Simulation summary

r2SCAN predicts that KCo2N2 in I4/mcm has a maximum local moment m_max of 1.06 μ_B, a μ0M of 0.00 T and an absolute value of the spin polarization at EF of 0.00 %.
r2SCAN+rVV10 gives Ge3Si4P2S3 in C222 a net magnetization of 0.00 μB per atom.
r2SCAN+U predicts that MnScTiO5 in P2_1 has an E_f of -3.10 eV atom⁻¹.
r2SCAN gives Mg2HfV in I4/mmm a net magnetization of 0.00 μB per atom.